Simulation summary

Y4La4Ba (space group I4/mmm) by HSE06 hybrid DFT => calculated electronic band gap 0.0 eV
AuRuTi4 (space group P4/mmm) by HSE06 hybrid DFT => calculated electronic band gap 0.0 eV
In2ZnRh4Fe (space group P4/mmm) by DFT (PBEsol) => calculated electronic band gap 0.0 eV
La2MgSiO6 (space group R-3) by sX-LDA => calculated electronic band gap 5.3 eV
Co2Ta (space group Fd-3m), -4.5% strain along the [111] axis, no transverse cell relaxation by HSE06 hybrid DFT => calculated electronic band gap 0.0 eV
RhO2 (space group R-3m), same cell size and shape as CoO2 by PBEsol+DMFT => calculated electronic band gap 0.0 eV
BaSb2Nb2O9 (space group I4/mmm) by DD-RSH-CAM => calculated electronic band gap 3.5 eV
Pb4CdS3Se2 (space group I4/mmm) by HSEsol => calculated electronic band gap 0.8 eV